Computed values

We ran HSE on IrRuMo₃Nb₃ in Pmm2 and found that its density of states within about 0.2 eV of the Fermi level is 0.741 states/eV per atom.
We ran DFT-LDA on La₂SbTe in P4/mmm and found that its density of states within about 0.2 eV of the Fermi level is 0.380 states/eV per atom and its mean Fermi velocity is 7.214 10⁵ m/s.
We ran HSE on ZnIrMo₂ in P4/mmm (lattice fixed to that of Fe₂IrZn) and found that its density of states within about 0.2 eV of the Fermi level is 0.647 states/eV per atom and its mean Fermi velocity is 5.012 10⁵ m/s.
We ran r²SCAN on Pt₅Co in P4/mmm and found that its density of states within about 0.2 eV of the Fermi level is 1.123 states/eV per atom, its spin polarisation near the Fermi level is -27.08 % and its largest spin moment on one atom is 2.251 μB.
When Cu₃Ta in Pm3̄m (lattice fixed to that of VCu₃) is calculated with r2SCAN+SOC, the density of states within about 0.2 eV of the Fermi level is 1.278 states/eV per atom.
When Mg2Y3Li in P4/mmm is calculated with GGA-PBEsol, the density of states within about 0.2 eV of the Fermi level is 1.149 states/eV per atom, the shear modulus (Hill average) is 22.95 GPa, the Young's modulus (Hill average) is 57.56 GPa, the elastic constant C11 is 54.29 GPa, the elastic constant C12 is 32.81 GPa and the elastic constant C13 is 30.66 GPa.
We ran HSE on SnFe₂Ge in Fm3̄m and found that its density of states within about 0.2 eV of the Fermi level is 0.162 states/eV per atom and its mean Fermi velocity is 6.462 10⁵ m/s.
We ran vdW-DF-cx on LiPdP in F-43m and found that its density of states within about 0.2 eV of the Fermi level is 0.527 states/eV per atom and its mean Fermi velocity is 7.190 10⁵ m/s.